Simulation summary

Task: estimate the HISS result for the ordered In₀.₅Al₀.₅Se(010) surface in C2/c, monoclinic (12.1-Å-thick slab).
Answer: CBM depth below vacuum 5.21 eV

Q: What does DFT (r2SCAN) give for the AgCd₂AlS₄(100) surface in I4̄2m, tetragonal (11.5-Å-thick slab)?
A: The CBM depth below vacuum is 4.89 eV.

Q: What does PBEsol+D3(BJ) give for the CsPbBiCl₆(112̄0) surface in P312, trigonal (14.6-Å-thick slab)?
A: The CBM depth below vacuum is 3.31 eV.

Task: estimate the DFT-PBEsol result for the BaScAuS₃(110) surface in Cmcm, orthorhombic (7.6-Å-thick slab).
Answer: CBM depth below vacuum 3.37 eV

Task: estimate the r²SCAN+D3(BJ) result for a two-dimensional crystal of Mg₂SeI₂ in P3̄m1, trigonal (2-layer).
Answer: CBM depth below vacuum 3.27 eV

Task: estimate the DFT (r2SCAN) result for a neutral Se vacancy in a sheet of SiSbSe3 (30-atom cell) (remark: doubtful).
Answer: CBM depth below vacuum 4.46 eV

Q: What does DFT-PBEsol give for the CsIBr₂(112̄0) surface in R3̄m, rhombohedral (6.4-Å-thick slab)?
A: The CBM depth below vacuum is 4.16 eV.

Q: What does hybrid DFT (HSE06) give for the CuGeNO(010) surface in Pmc2₁, orthorhombic (20.2-Å-thick slab)?
A: The CBM depth below vacuum is 4.09 eV.

Q: What does DFT (LDA) give for the Ca₂CdAsBi(110) surface in Cmc2₁, orthorhombic (8.6-Å-thick slab)?
A: The CBM depth below vacuum is 2.84 eV.

Task: estimate the DFT (r2SCAN) result for the Ga₃PAs₂(110) surface in C222₁, orthorhombic (10.6-Å-thick slab).
Answer: CBM depth below vacuum 4.00 eV

Task: estimate the DFT (r2SCAN) result for the MgCd₂SSe₂(001) surface in Immm, orthorhombic (11.7-Å-thick slab).
Answer: CBM depth below vacuum 4.98 eV

Q: What does SG4 give for a two-dimensional crystal of ordered GeS₀.₅Te₀.₅ in Pmc2₁, orthorhombic (4-layer) (remark: doubtful)?
A: The CBM depth below vacuum is 3.48 eV.

Q: What does DFT (r2SCAN) give for the CsRbAuP(010) surface in Ama2, orthorhombic (19.0-Å-thick slab)?
A: The CBM depth below vacuum is 1.93 eV.

Task: estimate the DFT (r2SCAN) result for Br substituting for I (Br(I)) in a sheet of ThNI (dopant: Br, 25%).
Answer: CBM depth below vacuum 3.04 eV

Task: estimate the HISS+SOC result for a sheet of ZrPt4S5Se5 in Cm (1 layer) (remark: doubtful).
Answer: CBM depth below vacuum 4.59 eV

Task: estimate the DFT-PBEsol result for the (001) surface of SnGe2 in C2/m (8.2 Å film, hydrogen-capped).
Answer: CBM depth below vacuum 3.87 eV

Q: What does DFT (LDA) give for a two-dimensional crystal of Te₂As₂Se?
A: The CBM depth below vacuum is 4.28 eV.

Task: estimate the HISS+SOC result for the (001) surface of Bi3GaO6 in P21/c (16.2 Å film) (remark: doubtful: the cells may differ in a second way, such as a distortion that only some of them made, so their differences needn't come from the stated change).
Answer: CBM depth below vacuum 2.80 eV

Task: estimate the hybrid DFT (HSE06) result for a sheet of LiCrBr4.
Answer: CBM depth below vacuum 5.17 eV

Q: What does DFT-PBEsol give for the (010) surface of MgY2F8 in C2/m (10.5 Å film)?
A: The CBM depth below vacuum is 2.03 eV.

Task: estimate the HISS result for a two-dimensional crystal of LuSbI₆ in C2, monoclinic (2-layer).
Answer: CBM depth below vacuum 3.36 eV

Task: estimate the hybrid DFT (HSE06) result for the Li₃BrI₂(100) surface in Imm2, orthorhombic (10.9-Å-thick slab).
Answer: CBM depth below vacuum 1.79 eV

Task: estimate the N12-SX result for the NaCl-type RaO(110) surface (4.0-Å-thick slab).
Answer: CBM depth below vacuum 1.04 eV

Q: What does DFT-PBEsol give for the LaAuS₂(010) surface in C2/m, monoclinic (11.5-Å-thick slab)?
A: The CBM depth below vacuum is 3.70 eV.